Relaxed structures from a DFT study of Te on P's site next to interstitial H in GaP (F-43m)

They can include metastable forms, forms that only their symmetry keeps from distorting, and reference structures, such as a clean host or a free molecule. Many lattices were held, and may come from another functional. Learned potentials proposed many of the starting structures, and made any amorphous part.

A supercell with the defect (108 Ga, 1 H, 107 P and 1 Te atoms, charge +1, net moment 1 μB), relaxed in HSE06:
217
Lattice="0 0 16.3558 0 16.3559 0 -16.3559 0 0" pbc="T T T"
Ga -5.558 0.037 0.04
Ga -8.198 2.742 0.008
Ga -10.905 5.457 0.002
Ga -5.485 5.481 0.006
Ga -13.625 8.177 0.002
Ga -8.189 8.181 0.003
Ga -2.731 8.181 0.004
Ga -16.34 10.885 0.008
Ga -10.901 10.893 0.003
Ga -5.462 10.888 0.001
Ga -2.688 13.527 0.04
Ga -13.6 13.596 0.007
Ga -8.195 13.62 0.001
Ga -10.901 16.351 0.004
Ga -2.892 2.875 0.155
Ga -16.207 16.191 0.155
P -14.96 1.368 1.397
P -9.546 1.364 1.366
P -4.146 1.362 1.413
P -12.267 4.09 1.364
P -6.824 4.095 1.368
P -1.357 4.121 1.396
P -14.992 6.814 1.364
P -9.545 6.816 1.365
P -4.094 6.819 1.365
P -12.266 9.537 1.365
P -6.822 9.535 1.366
P -1.362 9.536 1.366
P -4.103 12.234 1.383
P -14.986 12.257 1.369
P -9.547 12.259 1.366
P -1.362 14.935 1.414
P -12.263 14.988 1.366
P -6.849 14.978 1.384
Ga -8.197 0.002 2.743
Ga -10.904 2.729 2.73
Ga -0.006 2.719 2.743
Ga -13.631 5.451 2.727
Ga -8.185 5.459 2.731
Ga -16.353 8.178 2.73
Ga -10.905 8.177 2.729
Ga -5.458 8.179 2.731
Ga -13.623 10.896 2.732
Ga -8.181 10.901 2.728
Ga -2.724 10.885 2.742
Ga -10.903 13.624 2.731
Ga -5.455 13.626 2.732
Ga -2.73 16.351 2.737
Ga -5.484 2.745 2.768
Ga -2.733 5.48 2.755
Ga -16.335 13.597 2.769
Ga -13.601 16.348 2.755
P -12.255 1.367 4.102
P -6.833 1.362 4.105
P -1.368 1.358 4.094
P -14.994 4.088 4.089
P -9.544 4.092 4.09
P -4.093 4.101 4.102
P -12.268 6.814 4.088
P -6.819 6.817 4.091
P -1.359 6.827 4.101
P -14.99 9.538 4.091
P -9.542 9.54 4.091
P -4.094 9.533 4.097
P -1.364 12.249 4.106
P -12.265 12.263 4.092
P -6.818 12.263 4.09
P -14.981 14.989 4.103
P -9.549 14.988 4.098
P -4.093 14.989 4.092
Ga -5.459 -0.001 5.454
Ga -13.629 2.728 5.454
Ga -8.188 2.731 5.46
Ga -2.731 2.729 5.455
Ga -16.354 5.453 5.454
Ga -10.905 5.455 5.452
Ga -5.459 5.462 5.46
Ga -13.627 8.177 5.452
Ga -8.18 8.18 5.455
Ga -2.729 8.179 5.46
Ga -16.35 10.894 5.46
Ga -10.902 10.902 5.455
Ga -5.456 10.901 5.453
Ga -13.62 13.623 5.461
Ga -8.18 13.625 5.453
Ga -2.728 13.623 5.455
Ga -16.353 16.351 5.455
Ga -10.903 16.353 5.461
P -14.992 1.363 6.812
P -9.545 1.364 6.813
P -4.093 1.363 6.812
P -12.266 4.091 6.812
P -6.819 4.094 6.815
P -1.364 4.09 6.811
P -14.991 6.816 6.812
P -9.542 6.816 6.815
P -4.093 6.819 6.818
P -12.266 9.54 6.815
P -6.817 9.541 6.817
P -1.362 9.537 6.812
P -14.988 12.262 6.815
P -9.541 12.265 6.817
P -4.093 12.263 6.813
P -12.262 14.989 6.819
P -6.819 14.99 6.813
P -1.364 14.989 6.812
Ga -13.626 -0.001 8.169
Ga -16.35 2.732 8.168
Ga -10.898 2.731 8.169
Ga -5.456 2.729 8.169
Ga -13.625 5.457 8.172
Ga -8.179 5.457 8.178
Ga -2.727 5.456 8.168
Ga -16.351 8.184 8.169
Ga -10.902 8.18 8.177
Ga -5.455 8.18 8.18
Ga -13.625 10.903 8.178
Ga -8.178 10.904 8.18
Ga -2.73 10.892 8.166
Ga -16.353 13.626 8.17
Ga -10.901 13.627 8.18
Ga -5.458 13.624 8.17
Ga -8.19 16.352 8.166
Ga -2.731 16.351 8.167
P -12.253 1.36 9.522
P -6.835 1.37 9.518
P -1.362 1.364 9.524
P -14.989 4.093 9.532
P -9.542 4.093 9.537
P -4.093 4.097 9.53
P -12.265 6.817 9.538
P -6.816 6.817 9.541
P -1.367 6.829 9.521
P -14.989 9.54 9.537
P -9.54 9.542 9.54
P -4.091 9.542 9.539
P -1.357 12.246 9.517
P -12.265 12.266 9.542
P -6.814 12.268 9.542
P -14.986 14.989 9.531
P -9.54 14.991 9.54
P -4.094 14.989 9.53
Ga -16.348 0.006 10.87
Ga -13.596 2.735 10.868
Ga -8.184 2.728 10.898
Ga -2.72 2.734 10.87
Ga -16.347 5.486 10.869
Ga -10.899 5.459 10.898
Ga -5.455 5.454 10.9
Ga -13.623 8.183 10.898
Ga -8.176 8.182 10.903
Ga -2.728 8.178 10.896
Ga -16.354 10.898 10.898
Ga -10.9 10.905 10.903
Ga -5.453 10.905 10.902
Ga -13.629 13.627 10.901
Ga -8.177 13.629 10.903
Ga -2.732 13.591 10.857
Ga -5.491 16.35 10.859
Ga -10.903 16.354 10.896
P -14.951 1.356 12.223
P -4.139 1.388 12.201
P -1.371 4.13 12.223
P -1.339 14.942 12.2
P -9.547 1.365 12.259
P -12.26 4.095 12.26
P -6.82 4.09 12.263
P -14.987 6.821 12.26
P -9.539 6.82 12.263
P -4.092 6.816 12.262
P -12.262 9.543 12.263
P -6.814 9.545 12.267
P -1.362 9.535 12.259
P -14.992 12.262 12.263
P -9.537 12.268 12.267
P -4.083 12.267 12.266
P -12.265 14.99 12.263
P -6.814 14.999 12.268
Ga -2.856 16.226 13.395
Ga -16.183 2.899 13.464
Ga -13.611 0.003 13.63
Ga -10.901 2.732 13.623
Ga -5.474 2.725 13.633
Ga -13.593 5.489 13.62
Ga -8.184 5.456 13.627
Ga -2.723 5.472 13.63
Ga -16.35 8.181 13.623
Ga -10.893 8.19 13.626
Ga -5.456 8.18 13.627
Ga -13.626 10.899 13.627
Ga -8.176 10.906 13.63
Ga -2.731 10.886 13.618
Ga -10.902 13.626 13.627
Ga -5.462 13.618 13.632
Ga -0.002 13.609 13.633
Ga -8.196 16.351 13.619
P -12.257 1.362 14.991
P -6.853 1.377 14.984
Te -1.344 1.381 14.973
P -14.946 4.136 15
P -9.548 4.097 14.99
P -4.128 4.126 14.98
P -12.248 6.834 14.995
P -6.831 6.829 14.987
P -1.363 6.825 14.991
P -14.985 9.534 14.991
P -9.537 9.545 14.992
P -4.092 9.537 14.992
P -1.35 12.229 14.984
P -12.253 12.251 14.988
P -6.817 12.265 15.004
P -14.955 14.953 14.982
P -9.545 14.99 14.992
P -3.957 15.126 15.164
H -3.075 16.023 15.989
Ga -13.612 2.722 16.351
Ga -0.004 5.469 16.351
